Computed values

Compound & Space group & Functional & Single-crystal elastic constant C44 [GPa] & Poisson's ratio (Voigt–Reuss–Hill average) \\
\hline
δ-gallium selenide & P6$_3$mc & PET-OMat-S+D3(BJ) (machine-learned potential) & 8.92 & 0.253 \\